amorphous InGaZnO4 (cooled at 270 K/ps), Ga atom (neighbours O at 1.83, 1.86 and 1.93 Å; H at 1.59 Å; nearest metal Ga at 3.12 Å; 1.59 Å from the defect) at an O vacancy holding one H (charge +1; as H on metal; the missing O was bonded to 2 In, 1 Ga and 1 Zn; nearest metals Ga at 1.8 Å, Zn at 2.2 Å, In at 2.6 Å, In at 2.8 Å and Ga at 3.3 Å)
functional: HSE06 ΔSCF on r2SCAN geometries
remark: not checked against measurements; a learned potential made the glass; without the cell's charged background, about 0.2 eV higher per unit of positive charge
Ga 2p XPS binding energy shift vs. the mean over Ga atoms in the defect-free film: 0.19 eV